DFT results

Calculations on beta1-Cu3Al (+1% axial strain in the [111] direction) with SCAN yield a DOS near E_F (about ±0.2 eV) of 0.256 states/eV per atom and an average v_F of 12.20 10⁵ m/s. Calculations on hexagonal ZnTiO3 (uniaxial ε_[0001] = +1%, ε_⊥ = 0) with DD-RSH-CAM yield a calculated smallest direct gap of 5.996 eV. Experiment gives unstrained ZnTiO3 (R-3) a band gap of 3.06 eV.